DFT results

HSE06 on r2SCAN geometries gives InGaZnO4 (R3m) with Mn on 11.1% of the Zn sites (1.4×10²¹ cm⁻³) (crystal with Ga and Zn in separate layers, periodic array of neutral dopants, at the undoped r2SCAN lattice, no spin-orbit coupling) (remark: not checked against measurements) a dopant scattering strength for electrons 1.51 eV from the band edge at scattering vector 0.73 Å⁻¹, as rms matrix element times cell volume of 13 eV Å³. LAK on r2SCAN geometries gives AlP (F-43m) with Se on 1.56% of the P sites (3.8×10²⁰ cm⁻³) (periodic array of neutral dopants, at the undoped r2SCAN lattice, no spin-orbit coupling) (remark: not checked against measurements) a dopant scattering strength for electrons 0.00 eV from the band edge at scattering vector 1.15 Å⁻¹, as rms matrix element times cell volume of 89 eV Å³. DFT (r2SCAN) predicts that diamond (Fd-3m structure) in which arsenic substitutes for 3.12% of the carbon atoms (5.5×10²¹ impurities per cubic centimeter) (periodic array of neutral dopants, at the undoped r2SCAN lattice, no spin-orbit coupling) (remark: not checked against measurements) has a dopant scattering strength for electrons 0.34 eV from the band edge at scattering vector 1.25 Å⁻¹, as rms matrix element times cell volume of 14 eV Å³. HSE06 on r2SCAN geometries predicts that In-doped wurtzite CdSe (P6₃mc) with In on 2.78% of the Cd sites (4.9×10²⁰ cm⁻³) (periodic array of neutral dopants, at the undoped r2SCAN+rVV10 lattice, no spin-orbit coupling) (remark: not checked against measurements) has a dopant scattering strength for electrons 0.98 eV from the band edge at scattering vector 0.45 Å⁻¹, as rms matrix element times cell volume of 220 eV Å³. DFT (r2SCAN) gives Sn_Ga-doped α-Ga2O3 (R-3c) at 3.12% Ga-site occupancy (1.3×10^21 cm^-3) (periodic array of neutral dopants, at the undoped r2SCAN lattice, no spin-orbit coupling) (remark: not checked against measurements) a dopant scattering strength for electrons 1.31 eV from the band edge at scattering vector 0.70 Å⁻¹, as rms matrix element times cell volume of 79 eV Å³. DFT (r2SCAN) gives bulk Si (Fd-3m) containing Mn_Si defects at a site fraction of 1.56% (7.7×10²⁰ cm⁻³) (periodic array of neutral dopants, at the undoped r2SCAN lattice, site symmetry -43m, no spin-orbit coupling) (remark: not checked against measurements) a dopant scattering strength for electrons 0.04 eV from the band edge at scattering vector 0.58 Å⁻¹, as rms matrix element times cell volume of 21 eV Å³. r2SCAN on r2SCAN+rVV10 geometries predicts that 2H-WSe2 (P63/mmc) with O on 6.25% of the Se sites (2.0×10²¹ cm⁻³) (bulk layered crystal, periodic array of neutral dopants, at the undoped r2SCAN+rVV10 lattice, no spin-orbit coupling) (remark: not checked against measurements) has a dopant scattering strength for electrons 0.03 eV from the band edge at scattering vector 1.10 Å⁻¹, as rms matrix element times cell volume of 28 eV Å³. DFT (r2SCAN) gives R3m InGaZnO4 with Ti substituted for 4% of the Zn atoms (4.9×10²⁰ cm⁻³) (crystal with Ga and Zn in separate layers, periodic array of neutral dopants, at the undoped r2SCAN lattice, no spin-orbit coupling) (remark: not checked against measurements) a dopant scattering strength for electrons 0.80 eV from the band edge at scattering vector 0.50 Å⁻¹, as rms matrix element times cell volume of 33 eV Å³. DFT (r2SCAN) predicts that SiGe (F-43m) with Pb on 1.56% of the Ge sites (3.7×10²⁰ cm⁻³) (ordered alloy, periodic array of neutral dopants, at the undoped r2SCAN lattice, no spin-orbit coupling) (remark: not checked against measurements) has a dopant scattering strength for electrons 0.04 eV from the band edge at scattering vector 0.57 Å⁻¹, as rms matrix element times cell volume of 2 eV Å³. TASK on r2SCAN geometries predicts that hexagonal SiC (4H, P6₃mc) containing 7.6×10²⁰ Se atoms/cm³ in place of 1.56% of the Si atoms (periodic array of neutral dopants, site beside 4 C (quasi-cubic), at the undoped r2SCAN lattice, site symmetry 3m, no spin-orbit coupling) (remark: not checked against measurements; another form is close in energy, and other methods may prefer it) has a dopant scattering strength for electrons 0.00 eV from the band edge at scattering vector 1.18 Å⁻¹, as rms matrix element times cell volume of 15 eV Å³. r2SCAN on r2SCAN+rVV10 geometries gives substitutionally Br-doped HfS2 (P-3m1, 2.08% of S sites, 6.2×10²⁰ cm⁻³) (bulk layered crystal, periodic array of neutral dopants, at the undoped r2SCAN+rVV10 lattice, no spin-orbit coupling) (remark: not checked against measurements) a dopant scattering strength for electrons 0.00 eV from the band edge at scattering vector 1.00 Å⁻¹, as rms matrix element times cell volume of 30 eV Å³. DFT (r2SCAN) predicts that R3m InGaZnO4 with 11.1% of the Zn atoms replaced by P (1.4×10²¹ cm⁻³) (crystal with Ga and Zn in separate layers, periodic array of neutral dopants, at the undoped r2SCAN lattice, site symmetry m, no spin-orbit coupling) (remark: not checked against measurements; the host is distorted throughout the cell; another form is close in energy, and other methods may prefer it) has a dopant scattering strength for electrons 1.51 eV from the band edge at scattering vector 0.73 Å⁻¹, as rms matrix element times cell volume of 40 eV Å³. LAK on r2SCAN geometries gives C-doped BP (F-43m, 6.25% of B sites substituted, 2.7×10²¹ cm⁻³) (periodic array of neutral dopants, at the undoped r2SCAN lattice, no spin-orbit coupling) (remark: not checked against measurements) a dopant scattering strength for electrons 0.10 eV from the band edge at scattering vector 1.39 Å⁻¹, as rms matrix element times cell volume of 65 eV Å³. TASK on r2SCAN geometries gives Zn2SnO4 (P4122) with Hf at 1.5×10²¹ cm⁻³ on 12.5% of Sn sites (periodic array of neutral dopants, at the undoped r2SCAN lattice, no spin-orbit coupling) (remark: not checked against measurements) a dopant scattering strength for electrons 1.69 eV from the band edge at scattering vector 0.81 Å⁻¹, as rms matrix element times cell volume of 52 eV Å³. LAK on r2SCAN geometries predicts that bulk ZnSe (F-43m) in which 3.12% of the selenium sites are occupied by iodine (impurity density 6.9×10²⁰ cm⁻³) (periodic array of neutral dopants, at the undoped r2SCAN lattice, no spin-orbit coupling) (remark: not checked against measurements) has a dopant scattering strength for electrons 1.38 eV from the band edge at scattering vector 0.55 Å⁻¹, as rms matrix element times cell volume of 22 eV Å³. DFT (r2SCAN) gives Si-substituted GaAlAs2 (P-4m2, 3.12% of Ga atoms replaced, dopant density 3.4×10²⁰ cm⁻³) (ordered alloy, periodic array of neutral dopants, at the undoped r2SCAN lattice, no spin-orbit coupling) (remark: not checked against measurements) a dopant scattering strength for electrons 0.00 eV from the band edge at scattering vector 1.11 Å⁻¹, as rms matrix element times cell volume of 130 eV Å³.